Calculated properties

Ca<sub>2</sub>HfNb<sub>3</sub>Ir<sub>4</sub> (C222), at 6 GPa by DFT (PBEsol) → near-Fermi-level density of states (DOS, window half-width ≈ 0.2 eV) 0.372 states/eV per atom
ordered Sc<sub>3</sub>Te<sub>0.5</sub>Se<sub>0.5</sub> (Amm2), +3% biaxial strain in the (001) plane, other dimensions held by DFT (PBEsol) (remark: doubtful: the average over energy may be far from the value at the Fermi level itself, and can even change the other way) → near-Fermi-level density of states (DOS, window half-width ≈ 0.2 eV) 1.231 states/eV per atom
beta1-Cu<sub>3</sub>Al, -1.5% biaxial strain in the (110) plane by WC → near-Fermi-level density of states (DOS, window half-width ≈ 0.2 eV) 0.263 states/eV per atom, mean carrier speed at the Fermi energy 11.77 10⁵ m/s, energy difference ΔE with respect to the unstrained lattice 5.423 meV/atom, mean in-plane stress σ<sub>∥</sub> (positive = tensile) -5.156 GPa
RuPd<sub>3</sub>Ge<sub>4</sub> (Pm) by TASK → near-Fermi-level density of states (DOS, window half-width ≈ 0.2 eV) 0.320 states/eV per atom
PtPdCdIn (Pmmm) by DFT (PBEsol) → near-Fermi-level density of states (DOS, window half-width ≈ 0.2 eV) 0.396 states/eV per atom
IrSn<sub>2</sub> (Fm-3m), -0.75% biaxial strain in the (110) plane by HSE12s → near-Fermi-level density of states (DOS, window half-width ≈ 0.2 eV) 0.348 states/eV per atom, mean carrier speed at the Fermi energy 8.824 10⁵ m/s
U2Rh2Ga (P4/mbm) by rMS-RPBEl → near-Fermi-level density of states (DOS, window half-width ≈ 0.2 eV) 2.075 states/eV per atom, spin polarization around the Fermi energy 50.27 %, largest local spin magnetic moment μ<sub>spin</sub> 1.251 μB
BaAu<sub>5</sub> (P6/mmm) by r2SCAN meta-GGA → near-Fermi-level density of states (DOS, window half-width ≈ 0.2 eV) 0.458 states/eV per atom
Ti<sub>3</sub>Fe<sub>4</sub> (I4/mmm) by DFT (PBEsol) (remark: doubtful) → near-Fermi-level density of states (DOS, window half-width ≈ 0.2 eV) 1.106 states/eV per atom, spin polarization around the Fermi energy -9.44 %, largest local spin magnetic moment μ<sub>spin</sub> 1.876 μB
Hf<sub>2</sub>Ti<sub>2</sub>IrCu (P4/mmm), -2.4% biaxial strain in the (001) plane by r2SCAN meta-GGA → near-Fermi-level density of states (DOS, window half-width ≈ 0.2 eV) 0.459 states/eV per atom, energy difference ΔE with respect to the unstrained lattice 13.68 meV/atom, mean in-plane stress σ<sub>∥</sub> (positive = tensile) -5.398 GPa
Nb3Pt (Pm-3n), on the lattice of Hf3Pt by DFT-LDA → near-Fermi-level density of states (DOS, window half-width ≈ 0.2 eV) 1.419 states/eV per atom
hexagonal niobium diboride by LDA+SOC → near-Fermi-level density of states (DOS, window half-width ≈ 0.2 eV) 0.330 states/eV per atom, mean carrier speed at the Fermi energy 8.325 10⁵ m/s